Computed values

Sr2ZnGe3 [Cm]; DFT (PBEsol); mean first-shell distance ⟨R⟩ for the Ge site: 2.929 angstrom
Ge3 In1 Zn1 [Cm]; DFT (PBEsol); mean first-shell distance ⟨R⟩ for the Ge site: 2.805 angstrom